First-principles data

Crystal	System	Theory	Remark	Result
a-SiO2 (4.1 OH/nm²)	C atom (in a molecule with no bond to the surface; bonded to H, O and C) of intact adsorbed MeCHO, surface coverage 0.69 nm⁻²	r2SCAN ΔSCF on r2SCAN+rVV10 geometries	its lab check passed, but had no case like this; one small patch, and a learned potential made the glass; the surface is metastable, as it has a lower form; at best metastable, as a reacted form is lower; less sure, as electrons probably drifted into a level that the hole pulls down	binding energy E_b of the carbon 1s level with respect to the vacuum level of the surface without adsorbates (calibrated to one measured line) 294.47 eV
adsorbate-free Ru (0001) facet	C atom (in C12H10Mo; bonded to H, 2 C and Mo; one of 7 alike) of reacted Mo(C6H6)2 (split into C12H10Mo (on Ru) and 2 × H (on Ru)), surface coverage 0.99 nm⁻²	PBEsol ΔSCF on r2SCAN+rVV10 geometries	its lab check passed, but had no case like this; other products may be lower	binding energy E_b of the carbon 1s level with respect to the Fermi energy after calibration to one experimental line 284.78 eV